{"formula": "HfZrS3Se", "sg": "Cm", "case": "sheet, 2 layers", "xc": "PBE+D3(BJ)", "EA [eV]": 5.3}
{"formula": "WNbSe₄", "sg": "No. 187", "case": "neutral W vacancy, 24-atom cell, μ_i = μ_i(pure element)", "xc": "LDA", "remark": "doubtful: it includes the strain energy of another functional's geometry", "energy of formation [eV]": 4.4}